HSE06 (relaxed in HSE06) run on interstitial O in amorphous InGaZnO4 of low density (5.24 g/cm³), at a site where it rests at charge 0 as a peroxide ion, with O bonded to Ga at 1.87 Å, Zn at 2.11 Å, and O bonded to Ga at 1.91 Å, In at 2.54 Å (remark: a learned potential made the glass; not checked against measurements, and a related check on crystals missed; one site in one model; a lower form of another sort isn't counted) finished: transition level below conduction band (0/-1) = 0.71 eV, transition level below conduction band (-1/-2) = 1.72 eV, transition level above valence band (0/-1) = 1.68 eV, transition level above valence band (-1/-2) = 0.67 eV